formula	symmetry	method	bulk modulus B [GPa]
Cr3Os	Pm-3n	PBE	284